DFT results

[GGA-PBEsol] tetragonal Lu₂YAs₃ (I4/mmm, #139): calculated band gap = 0.00 eV
[r²SCAN] TaAs2 (C2/m), +2% biaxial strain in the (001) plane: calculated band gap = 0.00 eV
[GFN1-xTB (tight binding)] PbSi8C (R3m): calculated band gap = 0.00 eV
[HSE] rhombohedral Sn₂Hf₃O₁₀ (R3̄m, #166): calculated band gap = 4.01 eV